First-principles data

Compound  System  Functional  Remark  Lowest eigenvalue of ε(0)  Median eigenvalue of the static permittivity tensor εs  ε_static (largest eigenvalue)
anatase TiO2:Y (4 Y replacing Ti, 2 O vacancies, 8-formula-unit cell)  space group C2/c, lowest-energy configuration sampled, fully relaxed at zero pressure, a ≤ b in the parent anatase frame, single domain, strain held fixed, 0 K  r²SCAN+rVV10 with PBEsol's Born charges and ε∞  this method missed its lab check; the anatase cell is probably only metastable; the anatase cell is partly reconstructed  10.8  11.0  17.5
SrTiO3 perovskite  film orientation: (111), biaxial strain: -3%, SG: C2/m, axes: pseudocubic a ≤ b ≤ c, T: 0 K, single domain, constant strain  r²SCAN+rVV10 with PBEsol's Born charges and ε∞  this method missed its lab check; functionals disagree over twofold along one direction; omits the quantum motion that keeps real SrTiO3 non-polar  130  146  307
rutile TiO2 with 1 Ti replaced by Ca and 2 by Ta in a supercell of 16 formula units  lowest-energy configuration found, relaxed to zero stress, space group P1, ideal rutile axes with a ≤ b, single domain at 0 K and constant strain  r²SCAN+rVV10 with PBEsol's Born charges and ε∞  this method missed its lab check; the rutile cell can't hold a distortion that may lower it; functionals disagree on how polar it is; the cell is polar, so this may be a frozen ferroelectric's response; undoped rutile TiO2 comes out much too soft  133  139  249
rutile TiO2 with 2 Ga for Ti and 1 O vacancy in 8 formula units  lowest arrangement found, (110) film at +2% biaxial strain, space group P1, the ideal rutile cell's axes a ≤ b, single domain at 0 K and fixed strain  r²SCAN+rVV10 with PBEsol's Born charges and ε∞  this method missed its lab check; for one orientation of the dopants; the cell is polar, so this may be a frozen ferroelectric's response; undoped rutile TiO2 comes out much too soft  40.0  56.4  72.7
rutile-type TiO2 with 2 substitutional La on the Ti sublattice and 1 vacancy on the O sublattice per 8-formula-unit cell  lowest-energy site configuration examined, film of (001) orientation biaxially strained to -2%, P1 space group, axes as in ideal rutile with b ≥ a, single domain at 0 K with the cell held fixed  LDA  the same calculation in r2SCAN+rVV10 missed its lab check; the rutile cell is partly reconstructed; undoped rutile TiO2 comes out much too soft  14.1  24.6  25.4
LaAlO3 perovskite  (001) film at +3% biaxial strain, space group Imma, pseudocubic axes a ≤ b, single domain at 0 K and fixed strain  PBEsol  not checked against measurements  24.3  30.5  44.5
rutile TiO2 with 4 Sn for Ti in 8 formula units  one quasi-random cell, stress-free, space group Cm, the ideal rutile cell's axes a ≤ b, single domain at 0 K and fixed strain  r²SCAN+rVV10 with PBEsol's Born charges and ε∞  this method missed its lab check; the cell is polar, so this may be a frozen ferroelectric's response; undoped rutile TiO2 comes out much too soft  33.7  43.3  47.2
rutile-type TiO2 with 2 substitutional Al on the Ti sublattice and 1 vacancy on the O sublattice per 16-formula-unit cell  most stable configuration found, (001)-oriented film, -2% in-plane biaxial strain, Cm symmetry, axes of the ideal rutile cell, a ≤ b, monodomain, fixed strain, 0 K  PBEsol  the same calculation in r2SCAN+rVV10 missed its lab check; the rutile cell can't hold a distortion that may lower it; a very soft mode makes the permittivity uncertain normal to the film; functionals disagree over twofold along one direction; functionals disagree on whether it's polar; the cell is polar, so this may be a frozen ferroelectric's response; undoped rutile TiO2 comes out much too soft  67.1  104  2010
perovskite-type CaTiO3 in which zirconium replaces 5 of the titanium atoms in 8 formula units  one special quasirandom structure, stress-free geometry, space group P1, pseudocubic a ≤ b ≤ c, mechanically clamped single domain at 0 K  LDA  the same calculation in r2SCAN+rVV10 missed its lab check; the cell is polar, so this may be a frozen ferroelectric's response; r2SCAN+rVV10 overestimates undoped CaTiO3's permittivity  34.4  41.5  54.6
perovskite-type SrTiO3 in which lanthanum replaces 1 of the strontium atoms and aluminum replaces 1 of the titanium atoms in 4 formula units  lowest arrangement found, (111) film at +2% biaxial strain, space group P1, pseudocubic axes a ≤ b ≤ c, single domain at 0 K and fixed strain  LDA  the same calculation in r2SCAN+rVV10 missed its lab check; functionals disagree on how polar it is; for one orientation of the dopants; the cell is polar, so this may be a frozen ferroelectric's response; omits the quantum motion that keeps real SrTiO3 non-polar  74.8  127  285
SrZrO3 perovskite  monodomain Pnma phase, (001) film biaxially strained by +2%, pseudocubic setting with a ≤ b, fixed-strain response at 0 K  PBEsol  not checked against measurements  34.6  46.9  61.5
rutile TiO2 with 1 Mg for Ti and 2 F for O in 16 formula units  lowest arrangement found, stress-free, space group C2/m, the ideal rutile cell's axes a ≤ b, single domain at 0 K and fixed strain  r²SCAN+rVV10 with PBEsol's Born charges and ε∞  this method missed its lab check; functionals disagree over twofold along one direction; functionals disagree on whether it's polar; the soft mode is very sensitive to the pseudopotentials; undoped rutile TiO2 comes out much too soft  183  244  530
rutile-type TiO2 with 2 substitutional Al on the Ti sublattice and 1 vacancy on the O sublattice per 8-formula-unit cell  minimum-energy configuration among those tried, (001) film with in-plane lattice fixed to RuO2, SG Cm, ideal rutile axes a ≤ b, one domain, 0 K, constant strain  LDA  the same calculation in r2SCAN+rVV10 missed its lab check; undoped rutile TiO2 comes out much too soft  27.8  40.1  63.7
perovskite SrTiO3 with 2 Sc for Ti and 1 O vacancy in 4 formula units  lowest arrangement found, stress-free, space group Cm, pseudocubic axes a ≤ b ≤ c, single domain at 0 K and fixed strain  r²SCAN+rVV10 with PBEsol's Born charges and ε∞  this method missed its lab check; omits the quantum motion that keeps real SrTiO3 non-polar  25.4  28.3  29.0
anatase TiO2 with 4 Ge for Ti in 8 formula units  one quasi-random cell, stress-free, space group P2221, the ideal anatase cell's axes a ≤ b, single domain at 0 K and fixed strain  r²SCAN+rVV10 with PBEsol's Born charges and ε∞  this method missed its lab check  14.3  21.5  23.6
rutile TiO2 with 6 Ti replaced by Hf in a supercell of 8 formula units  single SQS, relaxed to zero stress, space group Cm, ideal rutile axes a ≤ b, single domain, 0 K, constant strain  r²SCAN+rVV10 with PBEsol's Born charges and ε∞  this method missed its lab check; the cell is polar, so this may be a frozen ferroelectric's response; undoped rutile TiO2 comes out much too soft  32.9  36.5  39.4
anatase TiO2 with 1 Ga for Ti and 1 P for Ti in 8 formula units  lowest arrangement found, stress-free, space group P1, the ideal anatase cell's axes a ≤ b, single domain at 0 K and fixed strain  r²SCAN+rVV10 with PBEsol's Born charges and ε∞  this method missed its lab check  15.6  34.9  37.2
rutile TiO2 with 3 Ti replaced by Zr in a supercell of 8 formula units  single SQS, relaxed to zero stress, space group Cm, ideal rutile axes a ≤ b, single domain, 0 K, constant strain  r²SCAN+rVV10 with PBEsol's Born charges and ε∞  this method missed its lab check; the cell is polar, so this may be a frozen ferroelectric's response; undoped rutile TiO2 comes out much too soft  54.8  90.6  96.7
NaTaO3 perovskite  monodomain Pnma phase, (001) film biaxially strained by -2%, pseudocubic setting with a ≤ b, fixed-strain response at 0 K  PBEsol  the same calculation in r2SCAN+rVV10 missed its lab check; a very soft mode makes the permittivity uncertain normal to the film; functionals disagree over twofold along one direction; the soft mode is very sensitive to the pseudopotentials  76.6  82.4  3960
perovskite LaYO3  stress-free, space group Pnma, pseudocubic axes a ≤ b ≤ c, single domain at 0 K and fixed strain  r²SCAN+rVV10 with PBEsol's Born charges and ε∞  -  28.5  31.9  55.0
rutile-type TiO2 with 2 substitutional Nd on the Ti sublattice and 1 vacancy on the O sublattice per 16-formula-unit cell  lowest-energy configuration found, relaxed to zero stress, space group P1, ideal rutile axes with a ≤ b, single domain at 0 K and constant strain  LDA  the same calculation in r2SCAN+rVV10 missed its lab check; the rutile cell is partly reconstructed; the rutile cell can't hold a distortion that may lower it; the cell is polar, so this may be a frozen ferroelectric's response; undoped rutile TiO2 comes out much too soft  38.3  59.4  122
periodic stack of TiO2 and GeO2 (001) layers sharing one rutile lattice  3 and 3 cation planes in turn, stress-free, space group Amm2, the ideal rutile cell's axes a ≤ b, single domain at 0 K and fixed strain  LDA  the same calculation in r2SCAN+rVV10 missed its lab check; the cell is polar, so this may be a frozen ferroelectric's response; undoped rutile TiO2 comes out much too soft  25.4  38.1  48.5
Al-substituted rutile TiO2 with interstitial hydrogen (16-f.u. supercell, 1 Al_Ti, 1 H_i)  lowest-energy configuration found, relaxed to zero stress, space group P1, ideal rutile axes with a ≤ b, single domain at 0 K and constant strain  LDA  the same calculation in r2SCAN+rVV10 missed its lab check; the rutile cell can't hold a distortion that may lower it; functionals disagree over twofold along one direction; undoped rutile TiO2 comes out much too soft  96.5  121  198
perovskite-type CaTiO3 in which zirconium replaces 7 of the titanium atoms in 8 formula units  one special quasirandom structure, stress-free geometry, space group P-1, pseudocubic a ≤ b ≤ c, mechanically clamped single domain at 0 K  LDA  the same calculation in r2SCAN+rVV10 missed its lab check; r2SCAN+rVV10 overestimates undoped CaTiO3's permittivity  39.9  42.5  76.3